Compound	Space group	System	Theory	Remark	Result
alpha-aluminum(III) oxide	-	Va_Al, charge +2, spin 3/2, about C1 symmetry	PBEsol on HSE06 geometries	a lower, rearranged state exists; the state is in doubt	spin population summed over all Al atoms -0.01 electrons; spin population summed over all O atoms 3.01 electrons
bixbyite In2O3	Ia-3	Al on In's site, charge +1, spin 1/2, on the In site with 6 O at a mean 2.19 Å, about C2 symmetry	DD-PBE0 on HSE06 geometries	-	spin population summed over all Al atoms -0.01 electrons; spin population summed over all In atoms -0.01 electrons; spin population summed over all O atoms 1.03 electrons
w-aluminium nitride	-	Al_N, charge -1, spin 1/2, about Cs symmetry	hybrid DFT (HSE06)	-	spin population summed over all Al atoms 0.74 electrons; spin population summed over all N atoms 0.26 electrons
wurtzite gallium mononitride	P6₃mc	(Al_Ga + Nᵢ) complex, charge +2, spin 1/2, about C1 symmetry	PBEsol on HSE06 geometries	-	spin population summed over all Al atoms 0.01 electrons; spin population summed over all Ga atoms 0.09 electrons; spin population summed over all N atoms 0.89 electrons
sinoite (disilicon dinitride oxide)	-	(Al_Si + Hᵢ) complex, charge +1, spin 1/2, about C1 symmetry	PBEsol on HSE06 geometries	-	spin population summed over all Al atoms 0.00 electrons; spin population summed over all H atoms 0.00 electrons; spin population summed over all N atoms 0.87 electrons; spin population summed over all O atoms 0.14 electrons; spin population summed over all Si atoms -0.01 electrons
diamond cubic elemental silicon	Fd3̄m	Alᵢ, charge +2, spin 1/2, about Td symmetry	PBEsol on HSE06 geometries	another electronic state than HSE06's; not a gapped ground state in this method	spin population summed over all Al atoms 0.00 electrons; spin population summed over all Si atoms 1.00 electrons
low quartz (silicon(IV) oxide)	-	(Al_Si + Ge_Si) complex, charge 0, spin 1/2, about C1 symmetry	PBEsol on HSE06 geometries	HSE06, which gave the structure, may spread the hole too far	spin population summed over all Al atoms -0.01 electrons; spin population summed over all Ge atoms -0.01 electrons; spin population summed over all O atoms 1.02 electrons; spin population summed over all Si atoms 0.00 electrons
monoclinic hafnium(IV) oxide	-	(Al_Hf + N_O) complex, charge -1, spin 1/2, on the O site with 3 Hf at a mean 2.08 Å, about C1 symmetry	DD-PBE0 on HSE06 geometries	this charge is never the stable one	spin population summed over all Al atoms 0.00 electrons; spin population summed over all Hf atoms 0.00 electrons; spin population summed over all N atoms 0.87 electrons; spin population summed over all O atoms 0.13 electrons
monoclinic hafnium zirconate	Pc	(Al_Zr + Va_O) complex, polar orthorhombic phase, Hf and Zr in alternate (001) planes, charge +2, spin 1/2, on the O site with 2 Hf and 2 Zr at a mean 2.19 Å, about C1 symmetry	r2SCAN on HSE06 geometries	-	spin population summed over all Al atoms -0.01 electrons; spin population summed over all Hf atoms -0.01 electrons; spin population summed over all O atoms 1.03 electrons; spin population summed over all Zr atoms -0.01 electrons
hexagonal La2O3	P-3m1	Al on La's site, charge +1, spin 1/2, about Cs symmetry	r2SCAN on HSE06 geometries	-	spin population summed over all Al atoms 0.00 electrons; spin population summed over all La atoms -0.01 electrons; spin population summed over all O atoms 1.01 electrons
rutile titanium(IV) oxide	-	(Al_Ti + Va_O) complex, charge +2, spin 1/2, about C1 symmetry	r2SCAN on HSE06 geometries	-	spin population summed over all Al atoms -0.01 electrons; spin population summed over all O atoms 1.06 electrons; spin population summed over all Ti atoms -0.05 electrons
monoclinic indium gallium zinc oxide	P2/m	(Al_Zn + Va_Zn) complex, Ga and Zn ordered in rows, charge 0, spin 1/2, about C1 symmetry	hybrid DFT (HSE06)	this charge is never the stable one	spin population summed over all Al atoms 0.00 electrons; spin population summed over all Ga atoms -0.02 electrons; spin population summed over all In atoms 0.00 electrons; spin population summed over all O atoms 1.01 electrons; spin population summed over all Zn atoms 0.01 electrons